First-principles data

We ran DFT (PBE) on a neutral Pb vacancy in SnPbSi6 (R3m) (32-atom cell, from the pure elements) and found that its formation energy E_f is 1.1 eV.
When a neutral Ti-on-Zr antisite defect in ZrTiO4 (I-4m2) (biaxially strained by +1.6% in the (001) plane, supercell of 30 atoms, pure-element chemical potentials) is calculated with RPBE (remark: doubtful: it includes the strain energy of another functional's geometry), the formation energy E_f is 1.0 eV.
We ran BLYP on a neutral Mo vacancy defect in TaW6Mo (R-3m) (supercell size: 32 atoms, reference: pure elements) (remark: doubtful: it includes the strain energy of another functional's geometry) and found that its formation energy E_f is 2.8 eV.
When a neutral Sb-on-Te antisite defect (next to 3 Sb) in ScSbSeTe2 (R3m) (biaxial ε∥ = -1%, (0001) plane in the ordered lattice's basis, cell size 35 atoms, μi at pure-element values) is calculated with PET-OMat-S (machine-learned potential), the formation energy E_f is 0.1 eV.